First-principles data

formula, space group, system, method, remark, result, lab value
CrIr2Pd, R-3m, "(11-20) surface, 8.0 Å film", MS-B86bl, -, work function 4.6 eV, -
YSc2ZrSb2, I4mm, "neutral Zr-site vacancy (VZr), pure-element reservoirs, 30-atom supercell", WC, doubtful: it includes the strain energy of another functional's geometry, formation enthalpy 1.8 eV, -
LiLa2FeO6, R-3, "neutral Li interstitial, 40-atom cell", PBEsol, not the ground state, net spin magnetic moment per cell 11 Bohr magnetons; maximum atom-resolved spin moment 2.112 Bohr magnetons, -
Mg3Zn5S8, P3m1, "P substitutional on S (PS) (site 5 of 8), substituted fraction x = 1/24", PBEsol, -, net spin magnetic moment per cell 1 Bohr magnetons; maximum atom-resolved spin moment 0.428 Bohr magnetons, -
As2Se3, C2/m, -, DD-RSH-CAM, -, calculated largest Eg near the Fermi energy 0.905 eV; calculated energy separation between the highest filled and lowest empty states 0.905 eV, "As2Se3 (amorphous): optical gap 1.73 eV (300 K, bulk glass)"
V4InAlC2, P-6m2, "(11-20) surface, 5.9 Å film", r2SCAN, -, density of electronic states g(E) within roughly 0.2 eV on either side of the Fermi level 0.541 states/eV per atom, -
Au4Al3 (110) surface, I4/mmm, t_film = 4.9 Å, SCAN+rVV10, -, density of electronic states g(E) within roughly 0.2 eV on either side of the Fermi level 0.342 states/eV per atom, -
C54-TiSi2, -, "Ni substitutional on Ti (NiTi), substituted fraction x = 1/12", r2SCAN, -, density of electronic states g(E) within roughly 0.4 eV on either side of the Fermi level 0.351 states/eV per atom, -
Y3Au2Al7, R-3m, -, WC, -, density of electronic states g(E) within roughly 0.4 eV on either side of the Fermi level 0.382 states/eV per atom, -
Sr3Cu2Ge3 (110) surface, Cmcm, t_film = 7.9 Å, HSE12s, -, calculated Eg 0.0 eV, -
rhombohedral BiFeO3, -, "Mn substitutional on Bi (MnBi), substituted fraction x = 1/6", DSH, -, calculated largest Eg near the Fermi energy 2.691 eV; calculated energy separation between the highest filled and lowest empty states 0.000 eV; net spin magnetic moment per cell 4 Bohr magnetons; maximum atom-resolved spin moment 4.355 Bohr magnetons, -
Cd2AlBiO6, R3, "Ag substituting for Cd (site 2 of 2), 1 in 8", r2SCAN, -, net spin magnetic moment per cell 1 Bohr magnetons; maximum atom-resolved spin moment 0.413 Bohr magnetons, -
Mg3La4Sc, -, "(110)-oriented slab, approx. thickness 11 Å, Y instead of the outermost La", HSE06, -, calculated Eg 0.0 eV, -
Co2Ni (001) surface, I4_1/amd, t_film = 10.3 Å, BEEF-vdW, doubtful: it includes the strain energy of another functional's geometry, surface energy per unit area 2.3 J/m^2, -
SnSi7C8, C2, "N substitutional on C (NC) (site 1 of 4), substituted fraction x = 1/24", mBEEF, doubtful: it includes the strain energy of another functional's geometry, substitution energy E_sub 0.0 eV, -
Ca3Pd2Ag, P4/mmm, "(110) surface, 5.0 Å film", HISS, -, calculated Eg 0.0 eV, -
NaAgN2O4, Fdd2, "neutral N vacancy (site 2 of 2), 32-atom cell, from the pure elements", mBEEF, doubtful: it includes the strain energy of another functional's geometry, formation enthalpy 1.1 eV, -
LaNi6Cu6, C2/m, "neutral Cu-site vacancy (VCu) (site 3 of 3), 26 atoms per supercell", HSE06, -, density of electronic states g(E) within roughly 0.4 eV on either side of the Fermi level 0.398 states/eV per atom, -
Sr4Zn, I4/mmm, "Cu substitutional on Zn (CuZn), substituted fraction x = 1/5", HSE06, -, density of electronic states g(E) within roughly 0.4 eV on either side of the Fermi level 0.913 states/eV per atom, -
SnTiNb2S8, C2, "nanosheet, thickness of 2 layers", r2SCAN+D3(BJ), -, z_max − z_min of the atomic positions 8.679 Å; mean interlayer distance 5.759 Å, -
Sr2AgAuBi2, P-4m2, -, LDA, -, density of electronic states g(E) within roughly 0.4 eV on either side of the Fermi level 0.139 states/eV per atom, -
Nb3C2, R-3c, -, v2-sregTM, -, density of electronic states g(E) within roughly 0.2 eV on either side of the Fermi level 0.530 states/eV per atom, -
HfNb3Mo2N6, P3m1, "Bi substitutional on Mo (BiMo) (site 2 of 2), substituted fraction x = 1/8", HSE06, -, density of electronic states g(E) within roughly 0.4 eV on either side of the Fermi level 0.264 states/eV per atom, -
FeAlGe (001) surface, P4/nmm, t_film = 16.4 Å, HSE06, -, calculated Eg 0.0 eV, -